DFT results

With RPBE//rev-vdW-DF2, we obtain for the reaction Ru(cymene)(chd)* → Ru(cyclo[CH2CHCHCHCHCH])(cymene)* + H* on Ru(0001) precovered with 7.5 O per nm² (1.59 nm² cell, chd: 1,3-cyclohexadiene, cymene: p-cymene) (remark: includes a transfer of charge that depends on the cell, and is probably overstated) an activation energy (Ea) relative to the adsorbed reactant state of 1.34 eV. Calculations on an In atom (neighbours O at 2.04, 2.12, 2.22 and 2.24 Å; H at 1.81 Å; nearest metal In at 3.24 Å; 1.81 Å from the defect) at interstitial H (charge -1; as H on metal; nearest metals In at 1.8 Å, In at 2.2 Å, In at 2.5 Å, Ga at 3.0 Å and Ga at 3.2 Å) in amorphous oxide of In and Ga in the atomic ratio 1:1 with DFT (r2SCAN) (remark: such values missed their lab check, which had only other elements; a learned potential made the glass; usually not the lowest form at this charge) yield an indium-115 quadrupolar coupling C_Q of -240 MHz and an EFG asymmetry parameter η of 0.41. Calculations on the TS of the silylation ScBr₃(g) + Si₂Cl₆(g) → Sc(SiCl₃)Br₂(g) + SiBrCl₃(g) (along the singlet reaction coordinate) with ωB97X-D3(BJ) yield a Sc-Si Mayer bond order (extra bond between the reactants) of 0.13 and a Hirshfeld partial charge summed over the first reactant's atoms of -0.15 e. With DFT (r2SCAN), we obtain for an O atom (bonded to 1 Ga and 2 Zn; 3.15 Å from the defect) at interstitial H (charge +1; as a hydroxyl; nearest metals Zn at 2.4 Å, Zn at 2.5 Å, Zn at 2.6 Å, Zn at 3.2 Å and Zn at 3.2 Å) in amorphous oxide of Ga and Zn in the atomic ratio 1:2 (remark: such values missed their lab check; a learned potential made the glass) a ¹⁷O quadrupolar coupling constant C_Q of 4.68 MHz and an EFG asymmetry parameter η of 0.30. Calculations on Feᵢ in alpha-Al₂O₃ (spin-polarized, total moment 2 μB at charge state +2 and 3 μB at charge state +1, not the lowest-energy structure but a metastable one at charge state +2) with DD-r²SCAN (remark: a lower electronic state was found; such values missed their lab check) yield a structural relaxation energy of the q = +2 state from the atomic positions of the q = +1 state of 1.48 eV, a Huang–Rhys factor in charge state +2, starting from the geometry of charge state +1 of 18, an effective harmonic phonon energy of the q = +2 potential energy curve in the +2/+1 configuration coordinate diagram of 78 meV, a structural relaxation energy of the q = +1 state from the atomic positions of the q = +2 state of 1.51 eV, a Huang–Rhys factor in charge state +1, starting from the geometry of charge state +2 of 18 and an effective harmonic phonon energy of the q = +1 potential energy curve in the +2/+1 configuration coordinate diagram of 78 meV. Calculations on the reaction Hf* + 4 F* + NH3(g) → Hf vacancy + HfF4(NH3)(g) at a top Hf atom (originally bonded to 6 F) on amorphous form of HfOF₂ (1.39 nm² slab cell) with rev-vdW-DF2//r²SCAN+rVV10 (remark: not checked against measurements; one site of one small amorphous model) yield an overall reaction energy, normalised to the number of atoms removed of 1.26 eV. Calculations on Fe_2/ML-MoSe₂ (ML = monolayer) (most stable isomer not lying flat on the surface) with r²SCAN+rVV10 yield a shortest Fe-Fe bond length in the cluster of 2.19 Å, a d_min(Se_surf) of 2.34 Å, a net Bader charge of the cluster of 0.47 e, a Σm_Hirshfeld over the cluster atoms (spin only) of 6.2 μB and an E_adh (vs. isolated cluster at its as-adsorbed geometry, positive if bound) of 1.85 eV. Calculations on splitting of adsorbed CN into adsorbed carbon and adsorbed N on Al-terminated NiAl(100) with rev-vdW-DF2 (remark: this method missed its lab check) yield an activation energy (Ea) relative to the adsorbed reactant state of 1.65 eV. With RPBE//rev-vdW-DF2, we obtain for the reaction Si2H6* → 2 SiH3* on Si-terminated PtSi(011) (axes b < a < c) precovered with 5.1 F per nm² (slab cell with a surface area of 1.58 nm²) (remark: only an estimate, as no saddle converged) a reverse activation barrier from the separately adsorbed products of 2.45 eV, a transition-state energy referenced to the vapour-phase reactant of 2.80 eV and a transition-state destabilization relative to the clean surface, both energies referenced to the gas (positive = less stable) of 1.85 eV. With B2GP-PLYP-D3(BJ)//ωB97X-D3(BJ), we obtain for the gas-phase ion-pair formation e⁻ + Mg(OH)(hfac) → Mg(OH)⁺ + hfac⁻ + e⁻ (hfac: hexafluoroacetylacetonato) (remark: not checked against measurements) a 0 K thermochemical limit for the reaction of 8.82 eV. With PW6B95-D3(BJ)//ωB97X-D3(BJ), we obtain for the gas-phase reaction Rh(EtCp)(CO)2 + CH₃ ⟶ Rh(cyclo[C(CH₂CH₂)CHCHCHCH])(CO)₂ + CH₄, an abstraction (remark: the same calculation in ωB97M-V missed its lab check on transition metals' reaction enthalpies) an enthalpy change from reactants to products at 298 K of -18.6 kJ mol⁻¹. With hybrid DFT (HSE06), we obtain for Auᵢ in fluorite CeO₂ (remark: this charge state isn't settled) a d_min(Au–O), q = -1 of 2.45 Å. Calculations on the reaction Si-CH3 + H2S → Si-SH + CH4 of one molecule with one Si-CH3 bond in porous organosilicate glass (SiCOH) with two methyl groups to three Si (modelled as Si27C18O45H54) (at one 1.84 Å bond picked for a low transition state, with the attacked Si bonded to 3 O and 1 C, and the leaving C to 3 H and 1 Si at angles of 111°, 111° and 112° to the bond) with rev-vdW-DF2 on r²SCAN+rVV10 geometries (remark: not checked against measurements; the glass is a bond-switching model) yield an encounter complex energy relative to the infinitely separated molecule and glass of -0.32 eV. Calculations on C atoms dispersed at random in the lattice interstices of Al₃Ti intermetallic in I4/mmm, #139 (6.2 point defects per 100 sites of the D0₂₂ lattice) with DFT (PBEsol) yield a typical C–C NN distance of 3.79 Å, a typical distance d(C–Ti) to the closest Ti atom of 2.02 Å, a typical distance d(C–Al) to the closest Al atom of 1.99 Å, a typical Ti–Ti NN distance of 3.79 Å, a typical distance d(Ti–Al) to the closest Al atom of 2.69 Å and a typical Al–Al NN distance of 2.73 Å. With r²SCAN+rVV10, we obtain for a 6-atom Bi cluster on Ag(111) (lowest heaped or upright form) a shortest Bi-Bi bond length in the cluster of 2.94 Å, a d_min(Ag_surf) of 2.97 Å, a net Bader charge of the cluster of 0.35 e, a Σm_Hirshfeld over the cluster atoms (spin only) of 0.0 μB and an E_adh (vs. isolated cluster at its as-adsorbed geometry, positive if bound) of 4.13 eV. Calculations on ZrN in Fm-3m (in uniaxial strain normal to (111), lateral lattice held) with DFT (r2SCAN) yield a length of the most stretched Zr–N bond at 0% tensile strain of 2.293 Å, a length of the most stretched Zr–N bond at 1.2% tensile strain of 2.302 Å, a length of the most stretched Zr–N bond at 3% tensile strain of 2.316 Å, a length of the most stretched Zr–N bond at 6% tensile strain of 2.340 Å, a length of the most stretched Zr–N bond at 9% tensile strain of 2.364 Å and a length of the most stretched Zr–N bond at 12% tensile strain of 2.388 Å. Calculations on the aqueous oxidation of the Si-Ge bond of SiH(OH)2-GeH3 (a cluster model of SiGe) by H2O2 with NH3 (3 further explicit waters, etchant at 1 mol/L, its parts already together, multistep oxidation) with PBE0-D3(BJ)/SMD//B3LYP-D4 (remark: this method missed its lab check; ωB97M-V's barriers for Ge and SiGe are far above those from measured etch rates) yield a Gibbs free energy of activation ΔG‡ at 25 °C for the greatest climb from the reactants or any previously reached minimum of 42.5 kJ mol⁻¹ and a log10(k_Eyring/s⁻¹) per bond at 25 °C with 1 mol/L pre-associated etchant of 5.4. Calculations on an O atom (bonded to 4 In; 2.95 Å from the defect) at an O vacancy (charge 0; the missing O was bonded to 3 In; nearest metals In at 1.7 Å, In at 2.1 Å, In at 2.5 Å, In at 3.1 Å and In at 3.1 Å) in amorphous multicomponent oxide with In, Ga and Zn cations in a mole ratio of 4:1:1 with DFT (r2SCAN) (remark: such values missed their lab check; a learned potential made the glass; it may ionize in a larger cell; the sign means little, as η is near 1) yield a ¹⁷O quadrupolar coupling constant C_Q of -2.04 MHz and an EFG asymmetry parameter η of 0.99. Calculations on the reaction SiH3CH3* → SiH2CH3* + H* on Si-terminated Mo3Si(110) precovered with 8.9 Cl per nm² (1.35 nm² cell) with r²SCAN+rVV10//rev-vdW-DF2 (remark: the same calculation in rev-vdW-DF2 missed its lab check on clean surfaces' barriers; the layer rearranges into a higher form than its reference, and a lower one may exist; only an estimate, as no saddle converged) yield an activation energy (Ea) relative to the adsorbed reactant state of 1.01 eV, a reverse activation barrier from the separately adsorbed products of 0.58 eV and a transition-state energy referenced to the vapour-phase reactant of 0.71 eV. With transition-state theory on r²SCAN+rVV10, we obtain for the etch step (*N)2(*NH)Si(OH) + H2O(g) → (*N)(*NH)Si(OH)2 + *NH (H2O breaking the Si-N back bond (to *N)) on amorphous Si₃N₄ with NH₂ and NH surface densities of 4.3 and 4.3 nm⁻² (attack on the 1.86 Å bond of the Si with pre-reaction bonds to O (1.64 Å) and N (1.71, 1.79, 1.86 Å), in a cell of 1.16 nm²) (remark: this method missed its lab check on barriers; a higher saddle may lie on the way; its edge-sharing tetrahedra may be unusually reactive; one patch of a glass that a learned potential made; one site of one small amorphous model; the surface is metastable, as it has a lower form) a log10 of the reaction rate per free site in s⁻¹ from the gas phase at 1 Torr and 250 °C of -6.4, a log10 of the reaction rate per free site in s⁻¹ from the gas phase at 1 Torr and 600 °C of -3.1, a log₁₀[k(25 °C)/s⁻¹] for reaction from the adsorbed complex of -14.2, a log₁₀[k(250 °C)/s⁻¹] for reaction from the adsorbed complex of -3.0 and a log₁₀[k(600 °C)/s⁻¹] for reaction from the adsorbed complex of 3.0. Calculations on an O atom (bonded to 1 In and 3 Zn; 3.92 Å from the defect) at interstitial H (charge -1; as a hydroxyl; nearest metals Zn at 2.6 Å, In at 2.6 Å, Ga at 2.6 Å, Zn at 2.6 Å and Ga at 2.7 Å) in amorphous multicomponent oxide with In, Ga and Zn cations in a mole ratio of 5:1:3 with LAK on r²SCAN geometries (remark: such values missed their lab check; a learned potential made the glass; it may ionize in a larger cell; metals trap two of the electrons, and in HSE06 such forms are almost never as stable as charge +1; includes a lasting rearrangement of the glass) yield a ¹⁷O quadrupolar coupling constant C_Q of 2.92 MHz. Calculations on germanium interstitial in amorphous ZrO₂ (charge state +3, EF at midgap, averaged over the lowest-energy site of each cell) with PBEsol on r²SCAN geometries (remark: not checked against measurements; a learned potential made the glass; charge or spin leaves the guest in some cells) yield an E_sol (ref. bulk Ge) of 0.57 eV and an E_sol vs. isolated Ge atom of -3.58 eV. Calculations on a surface Mo atom (bonded to 2 O and 10 Mo, and to O of the adsorbate; 1.1 Å below the adsorbate-free surface's top heavy atom) beside the adsorbed product of the step MoO2Cl2 → MoO2Cl* + Cl* on Mo(110), with half a layer of O in threefold hollows (2×1) (coverage 0.89 per nm²) with r²SCAN ΔSCF on r²SCAN+rVV10 geometries (remark: its lab check passed, but had no case like this; the product may have lower forms) yield an EB(Mo 3d5/2) (EF = 0, calibrated to one experimental line) of 228.42 eV, a ΔEB(Mo 3d5/2) relative to the substrate line of 0.53 eV, an initial-state term of ΔEB(Mo 3d5/2) relative to the substrate line of 0.60 eV and a Mo 3d5/2 final-state shift vs. the substrate line of -0.07 eV. With hybrid DFT (HSE06), we obtain for interstitial O near the interface of monoclinic ZrO2(001) on amorphous SiO2 (2.4 Å into the monoclinic ZrO2 from interface 1, bonded to 1 O at charge +2, bonded to 1 Si + 1 Zr at charge -2) (remark: one site in one model; shallow levels aren't counted; includes a wider rearrangement of the stack; the defect moves or rebonds away from this site; its depth differs with its charge) a most stable charge state for EF at the valence band maximum of monoclinic ZrO₂ of 2 e and a charge state of lowest formation energy, Fermi level at the CBM of monoclinic ZrO₂ of -2 e.